DFT results

compound  space group  case  theory  r²SCAN-based G₀W₀ offset of the lowest unoccupied d level above the conduction band edge [eV]
rhombohedral LiLa$_{2}$FeO$_{6}$  R$\bar{3}$  start: r²SCAN  spin-polarised G0W0 from r2SCAN  0.00
rhombohedral CaMnF$_{6}$  R$\bar{3}$  start: r²SCAN  spin-polarised G0W0 from r2SCAN  0.00
trigonal CaCrTeO$_{6}$  P$\bar{3}$1c  start: r²SCAN  spin-polarised G0W0 from r2SCAN  0.00
rhombohedral FeIn(BO$_{3}$)$_{2}$  R$\bar{3}$  start: r²SCAN  spin-polarised G0W0 from r2SCAN  0.00